First-principles data

Compound & Case & Theory & Remark & εr^S (static, mean) & Lowest eigenvalue of the clamped static dielectric tensor & Intermediate principal value of the clamped static dielectric tensor & Highest principal static k value at fixed strain \\
\hline
tetragonal ZrO2 (P42/nmc) whose cation sites are 12.5% Y and 6.25% Ce and whose O sites are 3.12% vacant for charge compensation & stress-free, one quasi-random Zr26Y4Ce2O62 cell & r²SCAN & the same calculation in r2SCAN+rVV10 missed its lab check; the tetragonal cell is distorted, and is tetragonal only on average & 37.3 & 26.7 & 35.3 & 50.0 \\
Zn-doped m-Hf0.5Zr0.5O2 (P21/c), 3.12 cat% Zn, with 1.56% compensating O vacancies & stress-free, one quasi-random Zr16Hf15ZnO63 cell & GGA-PBEsol & - & 19.3 & 16.1 & 20.1 & 21.7 \\